Simulation summary

CaSrBa₂P₂O [#71]; SevenNet-0 (machine-learned potential); bulk modulus: 47 GPa
BiPd₄BaP₂ [#123]; r²SCAN; density of states within about 0.4 eV of the Fermi level: 0.588 states/eV per atom
CdBeSe₂ [#26]; SevenNet-l3i5 (machine-learned potential); formation energy: -0.7 eV/atom
Y6C3BrCl5 [Cm]; PET-MAD-S 1.6+D3(BJ) (machine-learned potential); volume: 22 Å³/atom
MgNi2IrO6 [R3], neutral Ni vacancy (site 2 of 2), 40-atom cell; r2SCAN+rVV10; computed gap between filled and empty levels: 0.000 eV
Zr₃SSe₃Te₂ [#8]; rev-vdW-DF2; volume: 27 Å³/atom
Hf₂CSb [#166]; GGA-PBEsol; elastic constant C13: 111.8 GPa; elastic constant C33: 226.4 GPa; elastic constant C44: 52.50 GPa; Poisson's ratio (Hill average): 0.353; longitudinal speed of sound in a polycrystal: 4.214 km/s; transverse speed of sound in a polycrystal: 2.006 km/s
rock-salt SnTe [Fm-3m], Re substituting for Sn, 1 in 16; r²SCAN; lattice constant a: 6.307 Å; mean distance from the doped site to its 6 nearest neighbours: 2.769 Å; change in volume per atom: -3.040 %
MnNiGe [Pnma]; HSE; density of states within about 0.4 eV of the Fermi level: 0.305 states/eV per atom; spin polarisation near the Fermi level: -4.23 %; largest spin moment on one atom: 3.813 μB
TcF₂Cl₂ [#65]; r2SCAN-L; density of states within about 0.4 eV of the Fermi level: 0.905 states/eV per atom
PtY₆Te₃S₂ [#12], point defect Se_Te (site 1 of 2), 1 of 12 replaced; r²SCAN; lattice constant a: 7.188 Å; lattice constant b: 12.47 Å; lattice constant c: 7.368 Å; mean distance from the doped site to its 6 nearest neighbours: 3.019 Å; change in volume per atom: -0.862 %
Ni₅Nb [#216]; GGA-PBEsol; bulk modulus: 238 GPa